First-principles data

Q: What does GGA-PBEsol give for Ni2CaGe2 (001) (I4/mmm) (spin polarisation off)?
A: The work function is 2.51 eV.

Task: estimate the r²SCAN result for Cr2Nb2C3 (0001) (R-3m).
Answer: work function 4.10 eV

Q: What does r²SCAN give for AlMn3Nb2 (10-12) (P6_3/mmc)?
A: The work function is 4.01 eV.

Q: What does r²SCAN give for RuY6Se5 (010) (C2/m)?
A: The work function is 2.80 eV.

Task: estimate the r2SCAN+rVV10 result for CrV5 (010) (Cmmm).
Answer: work function 4.74 eV

Task: estimate the r²SCAN result for the (103) surface of MnFeGa (P4/nmm).
Answer: work function 4.45 eV

Q: What does r²SCAN give for V2CeO5 (130) (Pbam)?
A: The work function is 3.91 eV.

Task: estimate the r²SCAN result for Re2Nb3C (100) (P4_132).
Answer: work function 3.96 eV

Task: estimate the r²SCAN result for InCu3 (001) (Pmmn).
Answer: work function 4.29 eV

Task: estimate the r²SCAN result for NiCoV6 (111) (Pm-3) (spin polarisation off).
Answer: work function 3.89 eV

Task: estimate the r²SCAN result for FeTcLa2Si2 (001) (P-4m2).
Answer: work function 2.34 eV

Task: estimate the r2SCAN+rVV10 result for Sc4GeTe3 (01-18) (R-3m).
Answer: work function 3.48 eV

Task: estimate the r²SCAN result for the (10-10) surface of Lu2In (P63/mmc).
Answer: work function 3.61 eV

Task: estimate the r²SCAN result for CoFeMg (301) (Imma).
Answer: work function 3.83 eV

Task: estimate the r²SCAN result for GaZrHf2C (150) (Cmcm).
Answer: work function 3.59 eV

Q: What does r2SCAN+rVV10 give for Y2N (10-17) (R-3m)?
A: The work function is 2.95 eV.